Simulation summary

OFR2 run on Ca-Ag-La compound CaAg2La (Fm-3m, cubic) finished: average volume per atom = 25 Å³ per atom